Calculated properties

When neutral aluminum on the boron site in Ru4Al3B2 (ruthenium aluminum boride) (space group P4/mmm, #123) (36-atom host supercell, chemical potentials taken from the elemental phases) is calculated with r2SCAN, the defect formation energy is 1.5 eV.
When neutral aluminum on the iron site (14-fold site) in Fe6Al2B (iron aluminum boride) (space group P-62m, #189) (27-atom host supercell, chemical potentials taken from the elemental phases) is calculated with PBEsol, the defect formation energy is 0.2 eV.
When a neutral Sn vacancy in MgTl2SnTe4 (space group I-42m) (32-atom cell, from the pure elements) is calculated with MACE-MPA-0 (machine-learned potential), the defect formation energy is 1.3 eV.
When a neutral vanadium vacancy (11-fold site) in V5Ga3 intermetallic (space group Fmmm, #69) (32-atom simulation cell, V-rich chemical potentials) is calculated with r2SCAN, the defect formation energy is 1.6 eV.